Calculated properties

[r2SCAN] crystalline Re/HfO₂, with 4.5 O/nm² at the interface (remark: a learned potential made the glass; this method failed its lab check): effective work function = 4.494 eV
[r2SCAN] crystalline Ti₃ZrC₄/HfO₂, with 2 O/nm² at the interface (remark: a learned potential made the glass; this method failed its lab check): effective work function = 3.536 eV
[r2SCAN] Pt/HfO₂ (remark: a learned potential made the glass; this method failed a lab check: effective work function on HfO₂): effective work function = 5.095 eV
[r2SCAN] largely disordered BeTa/Al₂O₃, with 7 O/nm² at the interface (remark: a learned potential made the glass; this method failed its lab check): effective work function = 3.809 eV
[r2SCAN] Mn3Pt on amorphous ZrO2 (remark: a learned potential made the glass; this method failed a lab check: effective work function on HfO₂): effective work function = 4.416 eV
[r2SCAN] crystalline Ta₃W/HfO₂ (remark: a learned potential made the glass; this method failed its lab check): effective work function = 3.849 eV
[r2SCAN] Be3W on amorphous SiO2 (remark: a learned potential made the glass): effective work function = 3.926 eV, work function of the parted electrode = 4.200 eV
[r2SCAN] AgMo/ZrO₂ (remark: a learned potential made the glass; this method failed a lab check: effective work function on HfO₂): effective work function = 3.996 eV
[r2SCAN] crystalline TaTiN₂/HfO₂ (remark: a learned potential made the glass; this method failed its lab check): effective work function = 3.660 eV
[r2SCAN] Ga₃Co/ZrO₂ (remark: a learned potential made the glass; this method failed a lab check: effective work function on HfO₂): effective work function = 3.971 eV
[r2SCAN] Cr₃Ir/Al₂O₃ (remark: a learned potential made the glass; this method failed a lab check: effective work function on HfO₂): effective work function = 4.347 eV
[r2SCAN] In₃Mo/HfO₂ (remark: a learned potential made the glass; this method failed a lab check: effective work function on HfO₂): effective work function = 3.971 eV
[r2SCAN] crystalline TaN/HfO₂, with 4.5 O/nm² at the interface (remark: a learned potential made the glass; this method failed its lab check): effective work function = 5.518 eV
[r2SCAN] W₃Fe/ZrO₂ (remark: a learned potential made the glass; this method failed a lab check: effective work function on HfO₂): effective work function = 4.009 eV
[r2SCAN] AlRh/HfO₂ (remark: a learned potential made the glass; this method failed a lab check: effective work function on HfO₂): effective work function = 3.992 eV
[r2SCAN] CdTl/ZrO₂ (remark: a learned potential made the glass; this method failed a lab check: effective work function on HfO₂): effective work function = 3.960 eV